Computed values

Crystal & Space group & Case & Method & Remark & Surface energy [J/m2] \\
\hline
trigonal InAuCuBi(11$\bar{2}$0) & P3m1, no. 156 & t$_{film}$ = 8.7 Å & r²SCAN & - & 0.73 \\
Ag2GaAl4 & R-3m & (11-20) surface, 6.0 Å film & GGA-PBEsol & - & 0.96 \\
tetragonal InAl$_4$P$_5$(100) & I$\bar{4}$, no. 82 & t$_{film}$ = 13.1 Å & rMS-RPBEl & doubtful: it includes the strain energy of another functional's geometry & 1.50 \\
Bi2S2Se & Immm & (100) surface, 12.2 Å film & MACE-MPA-0+D3(BJ) (machine-learned potential) & doubtful: the cells may differ in a second way, such as a distortion that only some of them made, so their differences needn't come from the stated change & 0.47 \\
cubic HfFe$_2$Ge(110) & Fm$\bar{3}$m, no. 225 & t$_{film}$ = 16.7 Å & GGA-PBEsol & - & 2.32 \\
tetragonal SrCoSi(100) & P4/nmm, no. 129 & t$_{film}$ = 3.9 Å & r²SCAN & - & 1.17 \\
orthorhombic Pb$_2$SnS$_3$(010) & Pmmn, no. 59 & t$_{film}$ = 12.4 Å & LDA & doubtful: it includes the strain energy of another functional's geometry & 0.37 \\
tetragonal HfTa$_2$Mn$_3$(110) & P4/mmm, no. 123 & t$_{film}$ = 4.3 Å & MACE-MPA-0 (machine-learned potential) & - & 2.23 \\
hexagonal RuPt(11$\bar{2}$0) & P$\bar{6}$m2, no. 187 & t$_{film}$ = 8.2 Å & rMS-RPBEl & - & 2.52 \\
Sc5ZrRu6 & Immm & (001) surface, 13.5 Å film & HISS & doubtful: it includes the strain energy of another functional's geometry & 2.13 \\
hexagonal ScTiIr(10$\bar{1}$0) & P$\bar{6}$2m, no. 189 & t$_{film}$ = 3.8 Å & LDA & doubtful: it includes the strain energy of another functional's geometry & 2.38 \\
rhombohedral potassium hexafluoroarsenate(V) & R$\bar{3}$m, no. 166 & (11$\bar{2}$0) facet, t$_{film}$ = 7.5 Å & WC & - & 0.08 \\